Simulation summary

amorphous InGaZnO4, O atom (bonded to 4 In; 3.72 Å from the defect) at an O vacancy holding two H (charge 0; as two H on metals; the missing O was bonded to 3 In and 1 Zn; nearest metals In at 2.1 Å, In at 2.3 Å, Zn at 2.3 Å, In at 2.4 Å and Zn at 2.9 Å)
functional: HSE06 on r2SCAN geometries
remark: such values missed their lab check; a learned potential made the glass; includes a lasting rearrangement of the glass
oxygen-17 quadrupolar coupling C_Q: -1.38 MHz

amorphous In₂O₃, O atom (bonded to 4 In; 3.70 Å from the defect) at an O vacancy holding one H (charge +1; as H on metal; the missing O was bonded to 4 In; nearest metals In at 2.0 Å, In at 2.1 Å, In at 2.4 Å, In at 2.4 Å and In at 3.7 Å)
functional: LAK on r2SCAN geometries
remark: such values missed their lab check; a learned potential made the glass
oxygen-17 quadrupolar coupling C_Q: 3.19 MHz

amorphous Ga₂O₃, O atom (bonded to 3 Ga; 3.86 Å from the defect) at interstitial H (charge -1; as a hydroxyl; nearest metals Ga at 2.4 Å, Ga at 2.7 Å, Ga at 2.8 Å, Ga at 2.9 Å and Ga at 3.1 Å)
functional: LAK on r2SCAN geometries
remark: such values missed their lab check; a learned potential made the glass; metals trap two of the electrons, and in HSE06 such forms are almost never as stable as charge +1; the sign means little, as η is near 1
oxygen-17 quadrupolar coupling C_Q: -4.45 MHz

amorphous oxide with a metal composition of In:Ga:Zn = 3:1:2, O atom (bonded to 4 Zn; 2.91 Å from the defect) at an O vacancy holding one H (charge +1; as H on metal; the missing O was bonded to 2 In and 2 Zn; nearest metals Zn at 1.9 Å, In at 2.1 Å, In at 2.9 Å, Zn at 3.1 Å and Ga at 3.1 Å)
functional: LAK on r2SCAN geometries
remark: such values missed their lab check; a learned potential made the glass
oxygen-17 quadrupolar coupling C_Q: 0.67 MHz

amorphous oxide with a metal composition of In:Ga:Zn = 4:2:3, O atom (bonded to 2 In and 2 Zn at 1.90 to 2.48 Å), defect-free, quenched sample 6
functional: r2SCAN with semicore states
remark: such values missed their lab check; a learned potential made the glass
oxygen-17 quadrupolar coupling C_Q: 2.28 MHz

amorphous In-Ga oxide (In:Ga = 3:1), O atom (neighbours In at 2.04 Å (which has 4 O), In at 2.06 Å (5 O), In at 2.09 Å (5 O); 2.54 Å from the defect) at an O vacancy (charge 0; the missing O was bonded to 2 In and 1 Ga; nearest metals Ga at 1.6 Å, In at 2.2 Å, In at 2.6 Å, Ga at 3.0 Å and In at 3.6 Å)
functional: r²SCAN
remark: such values missed their lab check; a learned potential made the glass
oxygen-17 quadrupolar coupling C_Q: 6.86 MHz
electric-field-gradient (EFG) asymmetry η: 0.41

amorphous oxide with a metal composition of In:Ga:Zn = 2:1:1, O atom (bonded to 3 In and 1 Ga at 1.97 to 2.30 Å), defect-free, quenched sample 1
functional: r2SCAN with semicore states
remark: such values missed their lab check; a learned potential made the glass
oxygen-17 quadrupolar coupling C_Q: 2.40 MHz

amorphous ternary oxide containing indium and zinc in a mole ratio of 1 to 3, O atom (bonded to 1 In and 3 Zn; 3.45 Å from the defect) at an O vacancy (charge 0; the missing O was bonded to 2 In and 2 Zn; nearest metals Zn at 1.5 Å, In at 1.9 Å, In at 2.4 Å, Zn at 2.6 Å and Zn at 3.0 Å)
functional: LAK on r2SCAN geometries
remark: such values missed their lab check; a learned potential made the glass; it may ionize in a larger cell; includes a lasting rearrangement of the glass
oxygen-17 quadrupolar coupling C_Q: 2.00 MHz